crystal  symmetry  functional  bulk modulus K [GPa]
LaCuTe2  Pnma  r2SCAN+rVV10  52